{"compound": "gas-phase dissociative electron attachment e⁻ + SiBr(OMe)3 → SiBr(OMe)2⁻ + OCH3", "method": "ωB97M-V//ωB97X-D3(BJ)", "remark": "not checked against measurements", "thermodynamic threshold energy at 0 K [eV]": 2.88}
{"compound": "the gas-phase dissociative electron attachment e⁻ + IrH2Cl2 → IrHCl2⁻ + H", "method": "B2GP-PLYP-D3(BJ)//ωB97X-D3(BJ)", "remark": "not checked against measurements", "thermodynamic threshold energy at 0 K [eV]": -0.23}
{"compound": "the gas-phase dissociative electron attachment e⁻ + SiH2(SiMe3) → SiH(SiMe3) + H⁻", "method": "B2GP-PLYP-D3(BJ)//ωB97X-D3(BJ)", "remark": "not checked against measurements", "thermodynamic threshold energy at 0 K [eV]": 2.62}
{"compound": "the gas-phase dissociative ionization e⁻ + SiH2(AsH3) → SiH2⁺ + AsH3 + 2 e⁻", "method": "PBE0-D3(BJ)//ωB97X-D3(BJ)", "remark": "not checked against measurements", "thermodynamic threshold energy at 0 K [eV]": 9.91}
{"compound": "the gas-phase ion-pair formation e⁻ + Ru(chd)(CO)2 → Ru(CO)2⁻ + chd⁺ + e⁻", "system": "chd: 1,3-cyclohexadiene", "method": "PBE0-D3(BJ)//ωB97X-D3(BJ)", "remark": "not checked against measurements", "thermodynamic threshold energy at 0 K [eV]": 9.17}
{"compound": "gas-phase DEA reaction SbCl2I + e⁻ → SbClI + Cl⁻", "method": "r²SCAN-D4//ωB97X-D3(BJ)", "remark": "not checked against measurements", "thermodynamic threshold energy at 0 K [eV]": -0.28}
{"compound": "gas-phase dissociative ionization e⁻ + Rh(OMe) → Rh⁺ + OCH3 + 2 e⁻", "method": "CCSD(T)//ωB97X-D3(BJ)", "remark": "not checked against measurements; an atom's spin-orbit lowering may be too small", "thermodynamic threshold energy at 0 K [eV]": 9.99}
{"compound": "gas-phase ion-pair formation e⁻ + SeMe(SMe) → Se(SMe)⁻ + CH3⁺ + e⁻", "method": "B2GP-PLYP-D3(BJ)//ωB97X-D3(BJ)", "remark": "not checked against measurements", "thermodynamic threshold energy at 0 K [eV]": 10.22}
{"compound": "gas-phase dissociative electron attachment e⁻ + AlMe2(StBu) → AlMe2 + StBu⁻", "method": "PBE0-D3(BJ)//ωB97X-D3(BJ)", "remark": "not checked against measurements", "thermodynamic threshold energy at 0 K [eV]": 1.93}
{"compound": "gas-phase dissociative ionization e⁻ + GaF3(NCMe) → GaF3⁺ + MeCN + 2 e⁻", "system": "NCMe: acetonitrile", "method": "B2GP-PLYP-D3(BJ)//ωB97X-D3(BJ)", "remark": "not checked against measurements", "thermodynamic threshold energy at 0 K [eV]": 15.27}
{"compound": "gas-phase dissociative ionization e⁻ + GaH(NMe2) → Ga(NMe2)⁺ + H + 2 e⁻", "method": "PBE0-D3(BJ)//ωB97X-D3(BJ)", "remark": "not checked against measurements", "thermodynamic threshold energy at 0 K [eV]": 8.59}
{"compound": "the gas-phase dissociative electron attachment e⁻ + GeH2(iPr) → GeH2 + iPr⁻", "method": "CCSD(T)//ωB97X-D3(BJ)", "remark": "not checked against measurements", "thermodynamic threshold energy at 0 K [eV]": 2.13}
{"compound": "gas-phase EI fragmentation CoFCl2 + e⁻ → [CoFCl]⁺ + Cl + 2e⁻", "method": "PBE0-D3(BJ)//ωB97X-D3(BJ)", "remark": "not checked against measurements", "thermodynamic threshold energy at 0 K [eV]": 12.66}
{"compound": "the gas-phase ion-pair formation e⁻ + WO2Cl2 → WOCl2⁺ + O⁻ + e⁻", "method": "PBE0-D3(BJ)//ωB97X-D3(BJ)", "remark": "not checked against measurements", "thermodynamic threshold energy at 0 K [eV]": 14.24}
{"compound": "the gas-phase dissociative electron attachment e⁻ + AlCl2(NEt2) → AlCl2 + NEt2⁻", "method": "PBE0-D3(BJ)//ωB97X-D3(BJ)", "remark": "not checked against measurements", "thermodynamic threshold energy at 0 K [eV]": 3.16}
{"compound": "the gas-phase dissociative ionization e⁻ + AlCl(NH2)2 → AlCl(NH2)⁺ + NH2 + 2 e⁻", "method": "CCSD(T)//ωB97X-D3(BJ)", "remark": "not checked against measurements", "thermodynamic threshold energy at 0 K [eV]": 11.89}
{"compound": "the gas-phase ion-pair formation e⁻ + FeBr(CO)2 → Fe(CO)2⁺ + Br⁻ + e⁻", "method": "r²SCAN-D4//ωB97X-D3(BJ)", "remark": "not checked against measurements; a ground state's spin is unsure", "thermodynamic threshold energy at 0 K [eV]": 7.15}
{"compound": "the gas-phase dissociative ionization e⁻ + YH(OMe)2 → YH(OMe)⁺ + OCH3 + 2 e⁻", "method": "CCSD(T)//ωB97X-D3(BJ)", "remark": "not checked against measurements", "thermodynamic threshold energy at 0 K [eV]": 10.79}
{"compound": "e + RuCl(CO)4 → CO + RuCl(CO)3+ + 2e (dissociative ionization, gas phase)", "method": "r²SCAN-D4//ωB97X-D3(BJ)", "remark": "not checked against measurements", "thermodynamic threshold energy at 0 K [eV]": 9.24}
{"compound": "Cl⁻ formation from gaseous Si2HCl5 by electron-induced ion-pair dissociation, leaving a rearranged SiCl3SiHCl⁺ fragment", "system": "parent molecule: pentachlorodisilane", "method": "PBE0-D3(BJ)//ωB97X-D3(BJ)", "remark": "not checked against measurements", "thermodynamic threshold energy at 0 K [eV]": 8.54}
{"compound": "gas-phase DEA pathway of SnH2(SiH3) with SnH2⁻ as the ionic fragment and SiH3 as the neutral fragment", "method": "r²SCAN-D4//ωB97X-D3(BJ)", "remark": "not checked against measurements", "thermodynamic threshold energy at 0 K [eV]": 0.43}
{"compound": "gas-phase dissociative ionization e⁻ + ReO(NMe2) → ReO + NMe2⁺ + 2 e⁻", "method": "PBE0-D3(BJ)//ωB97X-D3(BJ)", "remark": "not checked against measurements; a ground state's spin is unsure; lacks the spin-orbit correction; the ion is taken intact, though it has a lower isomer", "thermodynamic threshold energy at 0 K [eV]": 12.63}
{"compound": "gas-phase dissociative ionization e⁻ + Ta(NEt2) → Ta + NEt2⁺ (rearranged) + 2 e⁻", "method": "PBE0-D3(BJ)//ωB97X-D3(BJ)", "remark": "not checked against measurements; an atom's spin-orbit lowering may be too small", "thermodynamic threshold energy at 0 K [eV]": 8.69}
{"compound": "gas-phase dissociative electron attachment e⁻ + SnH2(NHMe2) → SnH2⁻ + HNMe2", "method": "PBE0-D3(BJ)//ωB97X-D3(BJ)", "remark": "not checked against measurements", "thermodynamic threshold energy at 0 K [eV]": -0.17}
{"compound": "gas-phase dissociative electron attachment e⁻ + Ru(C6H6)(chd) → Ru(chd)⁻ + C6H6", "system": "chd: 1,3-cyclohexadiene", "method": "ωB97M-V//ωB97X-D3(BJ)", "remark": "not checked against measurements", "thermodynamic threshold energy at 0 K [eV]": 2.75}
{"compound": "the gas-phase dissociative ionization e⁻ + InCl2(PH3) → InCl(PH3) + Cl⁺ + 2 e⁻", "method": "PBE0-D3(BJ)//ωB97X-D3(BJ)", "remark": "not checked against measurements", "thermodynamic threshold energy at 0 K [eV]": 15.15}
{"compound": "gas-phase DEA reaction SbOF + e⁻ → SbF + O⁻", "method": "ωB97M-V//ωB97X-D3(BJ)", "remark": "not checked against measurements", "thermodynamic threshold energy at 0 K [eV]": 3.12}
{"compound": "gas-phase electron-impact dissociative ionization SiFClI2 + e⁻ → Cl⁺ + SiFI2 + 2e⁻", "method": "ωB97M-V//ωB97X-D3(BJ)", "remark": "not checked against measurements", "thermodynamic threshold energy at 0 K [eV]": 17.59}
{"compound": "gas-phase dissociative electron attachment e⁻ + RuCpEt(CO)2 → RuCp(CO)2 + C2H5⁻", "method": "B2GP-PLYP-D3(BJ)//ωB97X-D3(BJ)", "remark": "not checked against measurements", "thermodynamic threshold energy at 0 K [eV]": 2.69}
{"compound": "dissociative electron attachment to gas-phase (CuF)2 yielding CuF⁻ and CuF", "method": "B2GP-PLYP-D3(BJ)//ωB97X-D3(BJ)", "remark": "not checked against measurements", "thermodynamic threshold energy at 0 K [eV]": 0.66}
{"compound": "dissociative attachment of a free electron to AsHBr2 (gas phase, products AsHBr⁻ and Br)", "method": "B2GP-PLYP-D3(BJ)//ωB97X-D3(BJ)", "remark": "not checked against measurements", "thermodynamic threshold energy at 0 K [eV]": 1.02}
{"compound": "gas-phase dissociative ionization e⁻ + Si(iPr)F3 → SiF3 + iPr⁺ + 2 e⁻", "method": "B2GP-PLYP-D3(BJ)//ωB97X-D3(BJ)", "remark": "not checked against measurements", "thermodynamic threshold energy at 0 K [eV]": 11.27}